Q: What does SG4 give for ScAgCuIn in F-43m (+1% biaxial strain in the (001) plane)?
A: The atomic volume is 17 Å³ per atom.

Q: What does optB88-vdW give for Rb3AgTe in P63/m (remark: doubtful)?
A: The near-Fermi-level density of states (DOS, window half-width ≈ 0.2 eV) is 0.420 states/eV per atom.

Task: estimate the PET-OMat-S (machine-learned potential) result for AgSbSn in Pmc21.
Answer: Voigt–Reuss–Hill shear modulus 7.48 GPa, polycrystalline Young's modulus (Hill) 21.46 GPa, highest zone-center phonon frequency of the computed cell 113.3 cm^-1, Poisson's ratio (Hill) 0.435, longitudinal sound velocity vl (polycrystalline) 2.917 km s⁻¹ and vt (polycrystal) 0.989 km s⁻¹

Q: What does PBEsol give for Ga4PAs2Sb in I-4?
A: The heat of formation is -0.3 eV/atom.

Task: estimate the MACE-MPA-0+D3(BJ) (machine-learned potential) result for KNbS2 in P-6m2.
Answer: lowest zone-centre optic mode frequency (negative when imaginary) 115.6 cm^-1

Q: What does PET-OMat-S+D3(BJ) (machine-learned potential) give for ordered Cd0.75Zn0.25Te in Amm2 (remark: without LO-TO splitting)?
A: The highest optical phonon frequency at Γ is 166 cm^-1.

Task: estimate the CHGNet 0.3.0 (machine-learned potential) result for ordered Sn0.125Si0.875 in P3m1 (-1.6% uniaxial strain along [1-100]).
Answer: energy relative to the unstrained structure 0.768 meV per atom and uniaxial stress σ (positive in tension) -0.797 GPa

Task: estimate the PBEsol result for CuPS3 in P42/mnm (at 4 GPa) (remark: without LO-TO splitting).
Answer: highest optical phonon frequency at Γ 575 cm^-1

Q: What does PET-OMAD-S (machine-learned potential) give for Ga3Al2P3N2 in R3m (remark: without LO-TO splitting)?
A: The highest optical phonon frequency at Γ is 594 cm^-1.

Q: What does r2SCAN give for LaYInGa in P4mm?
A: The cell parameter a is 3.741 angstrom, the c is 7.622 angstrom, the mass density is 6.418 g/cc and the mean nearest-neighbour (NN) spacing is 3.184 angstrom.

Task: estimate the PET-OMat-S+D3(BJ) (machine-learned potential) result for InAl6P7 in R3m.
Answer: elastic tensor component C44 38.35 GPa, Poisson's ratio (Hill) 0.279, empirically estimated Vickers hardness 6.566 GPa, longitudinal sound velocity vl (polycrystalline) 7.119 km s⁻¹, vt (polycrystal) 3.944 km s⁻¹ and Debye temperature (elastic) 474.6 K

Q: What does PBEsol give for Mg2Hg2ZnS5 in R3m?
A: The computed band gap is 0.5 eV.

Task: estimate the rVV10 result for ZnWS4 in C2/c.
Answer: Voigt–Reuss–Hill shear modulus 12.39 GPa, polycrystalline Young's modulus (Hill) 33.20 GPa and Poisson's ratio (Hill) 0.340

Q: What does LDA give for Ga3AlAsSb3 in P3m1?
A: The lowest zone-centre optic mode frequency (negative when imaginary) is 37.80 cm^-1.

Task: estimate the HSE06 result for Mg3Pt2Au in P4/mmm (+1.5% biaxial strain in the (110) plane, other dimensions held).
Answer: near-Fermi-level density of states (DOS, window half-width ≈ 0.2 eV) 0.217 states/eV per atom, energy relative to the unstrained structure 5.501 meV per atom and average in-plane normal stress (+ tensile, − compressive) 3.347 GPa

Q: What does r2SCAN give for Sn3PbSi2 in Imm2 (+3.6% biaxial strain in the (100) plane, other dimensions held)?
A: The mean nearest-neighbour (NN) spacing is 2.731 angstrom, the shortest Pb–neighbor distance in the first coordination shell is 2.774 angstrom and the first-shell Pb bond distance (max.) is 2.930 angstrom.